Computed values

A neutral hafnium monovacancy (VHf) in Sn6Mn6Hf (space group P6/mmm, hexagonal) (Hf-rich) was studied in r2SCAN meta-GGA, where its unrelaxed formation energy equals 2.04 eV and its change of net moment equals 0.0 μB. Within r2SCAN meta-GGA, a neutral niobium monovacancy (VNb) in Nb2HfC2 (space group Immm, orthorhombic) (Nb-rich) is found to have a unrelaxed formation energy of 5.48 eV and a change of net moment of 0.0 μB. Within r2SCAN meta-GGA, a neutral sulfur monovacancy (VS) in InCuSr2O3S (space group P4/nmm, tetragonal) (S-rich) (remark: Another defect let the crystal relax to a form that is 3 meV per atom lower, so the crystal is unstable at 0 K, and these numbers are for the undistorted form) is found to have a unrelaxed formation energy of 3.82 eV and a change of net moment of 0.0 μB. A neutral zirconium monovacancy (VZr) in WC-type ZrTe (Zr-rich) was studied in r2SCAN meta-GGA, where its unrelaxed formation energy equals 2.08 eV and its change of net moment equals 0.0 μB.